{"compound": "CsAgF3", "space_group": "I4/mcm", "system": "Ba substituting for Cs, 1 in 6", "method": "r2SCAN+SOC", "remark": "doubtful: it includes the strain energy of another functional's geometry", "ΔE_sub [eV]": -4.2}
{"compound": "rhombohedral VGe2Sb(11-20) surface", "space_group": "R3m, #160", "system": "film thickness 3.6 Å", "method": "DFT-PBEsol", "ionization potential (IP) [eV]": 4.8}
{"compound": "triclinic In4AsPO10", "space_group": "P1, #1", "system": "neutral In vacancy (site 4 of 4), simulation box of 32 atoms", "method": "HSEsol", "computed largest energy gap near the Fermi level [eV]": 0.753, "computed occupied-unoccupied gap [eV]": 0.659, "total spin magnetic moment of the cell [μ_B]": 1, "largest atomic spin magnetic moment [μ_B]": 0.088}
{"compound": "PdTa2S3Se3", "system": "sheet", "method": "DFT-r2SCAN", "near-Fermi-level density of states (DOS, window half-width ≈ 0.4 eV) [states/eV per atom]": 0.138}